formula & system & functional & remark & result \\
\hline
Sn-doped m-ZrO$_2$ (space group P21/c), 3.12 cat.% Sn, with uncompensated O vacancies at 3.12% of O sites & stress-free, one quasi-random Zr31SnO62 cell & r2SCAN & not checked against measurements & E − E_Pca2_1 -51.7 meV per formula unit \\
CoCp(CO)2 adsorbed on β-Si3N4(0001) with 6.0 OH and 6.0 NH per nm² & coverage 0.67 per nm², intact & r2SCAN+rVV10 & the surface is metastable, as it has a lower form & distortion energy of the surface on adsorption 0.16 eV; adsorbate preparation energy 0.01 eV; interaction energy of the deformed adsorbate and surface -0.83 eV; nonlocal vdW term of the adsorption energy -0.39 eV \\
clean molybdenum (110) versus OH-terminated amorphous SiO$_2$ (4.1 OH/nm²) & initial uptake of MoCl5 after the inhibitor pentanenitrile (100 Pa; a full layer wherever it stays), precursor at 10 Pa & transition-state theory on rev-vdW-DF2//r2SCAN+rVV10 (no better than guessing on published processes) & this method missed its lab check on sticking probabilities; first steps on ideal surfaces, not a film's selectivity; one patch of a glass that a learned potential made; the slab has a lower form; this approach missed its lab check on selectivity; uptake on Mo(110) may be too high; uptake on SiO2 may be too low & log10 uptake rate on Mo(110) minus log10 uptake rate on SiO$_2$ at 250 °C 1.9 \\
(111) face of bare copper & ordered monolayer of the alkyne C6H10 (R-C≡CH → RCC* + ½ H2, R = butyl), 4.55 molecules per nm², 1 per cell & BEEF-vdW on rev-vdW-DF2 geometries & this kind of calculation missed its lab check; such changes were mostly too negative & work function change upon coating -1.88 eV \\